Calculated properties

## KAg3TiSe4 in P-43m
r2SCAN results
p-type Fermi surface complexity factor Nv*K* (10²¹ cm⁻³, 600 K): 2.8